orthorhombic La5Co2Al3 (space group No. 63) was studied in r2SCAN, where its field gradient Vzz (Co) equals 7.61 ×10²¹ V/m², its field gradient's asymmetry (Co) equals 0.13, its quadrupole coupling size (Co) equals 77.3 MHz and its highest NQR line (Co) equals 16.5 MHz.

triclinic C22H28N2NiO10 (space group No. 2) was studied in r2SCAN+rVV10, where its field gradient Vzz (N) equals -6.87 ×10²¹ V/m², its field gradient's asymmetry (N) equals 0.13, its quadrupole coupling size (N) equals 3.40 MHz, its highest NQR line (N) equals 2.66 MHz, its field gradient Vzz (Ni) equals -2.89 ×10²¹ V/m² and its field gradient's asymmetry (Ni) equals 0.17.

Within r2SCAN, rhombohedral Ti2GeN (space group No. 166) is found to have a field gradient Vzz (Ti) of -0.17 ×10²¹ V/m², a field gradient's asymmetry (Ti) of 0.00, a quadrupole coupling size (Ti) of 1.04 MHz, a highest NQR line (Ti) of 0.224 MHz, a field gradient Vzz (Ge) of -21.0 ×10²¹ V/m² and a field gradient's asymmetry (Ge) of 0.00.

Within r2SCAN, rhombohedral ScZr2NbZn8 (space group No. 160) is found to have a field gradient Vzz (Sc) of -0.04 ×10²¹ V/m², a field gradient's asymmetry (Sc) of 0.00, a quadrupole coupling size (Sc) of 0.217 MHz, a highest NQR line (Sc) of 0.047 MHz, a field gradient Vzz (Nb) of -3.24 ×10²¹ V/m² and a field gradient's asymmetry (Nb) of 0.00.

tetragonal Hf2Ga (space group No. 140) was studied in r2SCAN, where its field gradient Vzz (Hf) equals 10.9 ×10²¹ V/m², its field gradient's asymmetry (Hf) equals 0.77, its quadrupole coupling size (Hf) equals 888 MHz, its highest NQR line (Hf) equals 178 MHz, its field gradient Vzz (Ga) equals 7.55 ×10²¹ V/m² and its field gradient's asymmetry (Ga) equals 0.00.

trigonal Sr2PdAl6 (space group No. 164) was studied in r2SCAN, where its field gradient Vzz (Sr) equals 2.16 ×10²¹ V/m², its field gradient's asymmetry (Sr) equals 0.00, its quadrupole coupling size (Sr) equals 15.9 MHz, its highest NQR line (Sr) equals 2.66 MHz, its field gradient Vzz (Pd) equals -2.13 ×10²¹ V/m² and its field gradient's asymmetry (Pd) equals 0.00.

monoclinic Ca8PdPt2 (space group No. 8) was studied in r2SCAN, where its field gradient Vzz (Pd) equals -4.26 ×10²¹ V/m², its field gradient's asymmetry (Pd) equals 0.97, its quadrupole coupling size (Pd) equals 68.0 MHz and its highest NQR line (Pd) equals 18.1 MHz.

Within r2SCAN, monoclinic SrIn2F6 (space group No. 15) is found to have a field gradient Vzz (Sr) of 2.26 ×10²¹ V/m², a field gradient's asymmetry (Sr) of 0.82, a quadrupole coupling size (Sr) of 16.7 MHz, a highest NQR line (Sr) of 2.63 MHz, a field gradient Vzz (In) of -20.6 ×10²¹ V/m² and a field gradient's asymmetry (In) of 0.55.